First-principles data

HSE06-D3(BJ)//r²SCAN+rVV10 with a ωB97M-V cluster correction gives the etch step (*O)3Si(OCH3) + HF(g) → (*O)3SiF + CH3OH(g) (HF replacing OCH3) on OCH3-terminated α-cristobalite SiO2(101) at 4.9 OCH3 nm⁻² (1.63 nm² cell) (remark: r2SCAN+rVV10 missed its lab check on barriers) an intrinsic activation barrier (referenced to the adsorbed reactants) of 1.22 eV, a ΔETS vs. isolated reactants of 0.79 eV and a transition-state energy relative to the adsorbed products of 1.40 eV.